First-principles data

triclinic Y₂₅Sb₅Se₁₈Cl₂ (P1, no. 1), intermediate defect pair | PET-MAD-S 1.6 (machine-learned potential) | pair interaction energy (negative = attractive) -0.120 eV
triclinic In₅Al₂SiSb₆ (P1, no. 1), pair in the far arrangement | r2SCAN (remark: doubtful: the reference from which the result counts may be unsound) | pair interaction energy (negative = attractive) 0.119 eV
monoclinic Sr₄Sn₂PO₇ (Cm, no. 8), close dopant pair | LDA (remark: doubtful: it includes the strain energy of another functional's geometry) | pair interaction energy (negative = attractive) -3.833 eV
Ta4ScV7 (P2/m), far pair | r2SCAN | pair interaction energy (negative = attractive) -0.043 eV
Na3Sr3La3O2F16 (P1), close pair | vdW-DF-cx (remark: doubtful: it includes the strain energy of another functional's geometry) | pair interaction energy (negative = attractive) -2.179 eV
orthorhombic Ta₂NbW₅Ge₂Si₁₄ (Amm2, no. 38), close dopant pair | HSE03 (remark: doubtful: it includes the strain energy of another functional's geometry) | pair interaction energy (negative = attractive) 0.032 eV
triclinic Mg₇Sc₇P₂Se₁₂ (P1, no. 1), pair in the far arrangement | PBEsol (remark: doubtful: the reference from which the result counts may be unsound) | pair interaction energy (negative = attractive) 0.039 eV
triclinic La₃NiInSbS₆ (P1, no. 1), pair in the far arrangement | r2SCAN (remark: doubtful: the reference from which the result counts may be unsound) | pair interaction energy (negative = attractive) -1.572 eV
orthorhombic ordered Ge₁.₅Si₁₅.₅Ga (Fmm2, no. 42), pair in the far arrangement | r2SCAN (remark: doubtful) | pair interaction energy (negative = attractive) 0.061 eV
triclinic Co₂S₂₅ (P1, no. 1), close dopant pair | r2SCAN+rVV10 (remark: doubtful: it includes the strain energy of another functional's geometry) | pair interaction energy (negative = attractive) -1.362 eV
orthorhombic CdGa₆N₂P₅ (Imm2, no. 44), close dopant pair | r2SCAN+D3(BJ)-ATM (remark: doubtful: it includes the strain energy of another functional's geometry) | pair interaction energy (negative = attractive) -0.602 eV
rhombohedral Cd₉SnSe₈ (R3m, no. 160), pair in the far arrangement | PBEsol (remark: doubtful) | pair interaction energy (negative = attractive) -0.235 eV
Mg5PbGe6O18 (C2/c), far pair | LDA (remark: doubtful: it includes the strain energy of another functional's geometry) | pair interaction energy (negative = attractive) -0.147 eV
triclinic Na₆Ca₃Ge₃Se₂Br₁₆ (P1, no. 1), pair in the far arrangement | PBEsol | pair interaction energy (negative = attractive) -0.437 eV
Mn4BeSn7 (Cm), close pair | HSE03 (remark: doubtful: it includes the strain energy of another functional's geometry) | pair interaction energy (negative = attractive) -0.182 eV
triclinic Mg₂Cd₄Hg₂AsTe₇ (P1, no. 1), close dopant pair | r2SCAN+D3(BJ)-ATM+SOC (remark: doubtful: it includes the strain energy of another functional's geometry) | pair interaction energy (negative = attractive) 0.069 eV